Simulation summary

Compound & Symmetry & Case & Theory & Remark & Common logarithm of the vacancy content per matrix atom that puts half of the C in C–vacancy complexes at 100 °C & Common logarithm of the vacancy content per matrix atom that puts half of the C in C–vacancy complexes at 400 °C & Common logarithm of the vacancy content per matrix atom that puts half of the C in C–vacancy complexes at 800 °C \\
\hline
hexagonal AlTi2N & P6_3/mmc & one C atom captured by the N monovacancy & r²SCAN & not checked against measurements; the lowest interstitial has a host atom off its site, which may take a high barrier to reach; in the undisturbed crystal it would dissolve less, bind to vacancies more strongly and perhaps move faster & -48.7 & -26.9 & -16.8 \\
tetragonal AlTiN2 & I4_1/amd & one C atom captured by the N monovacancy & r2SCAN+rVV10 on rescaled r2SCAN geometries & not checked against measurements & -92.9 & -51.4 & -32.2 \\